Computed values

At the r2SCAN level, Sr₅V₆O₁₈ (strontium vanadium oxide) (space group Pmmm, orthorhombic) shows a shear modulus of 117 GPa and a Young's modulus of 291 GPa.